Within LAK, MoSn₂ (#180) (r²SCAN geometry) is found to have a ρλ along the a axis at constant λ of 22.9 ×10⁻¹⁶ Ω m², a (ρ₀λ)_c, constant mean free path of 76.5 ×10⁻¹⁶ Ω m² and a resistivity times electron mean free path (same λ for all states, from the directional mean of the conductivity) of 29.8 ×10⁻¹⁶ Ω m².

Within HSE06, tetragonal Al₃Zr (ZrAl3 prototype, tI16) (remark: not checked against measurements) is found to have a ρλ along the a axis at constant λ of 16.3 ×10⁻¹⁶ Ω m², a (ρ₀λ)_c, constant mean free path of 31.2 ×10⁻¹⁶ Ω m² and an orientation-averaged ρ₀λ figure of merit in the constant-mean-free-path approximation of 19.4 ×10⁻¹⁶ Ω m².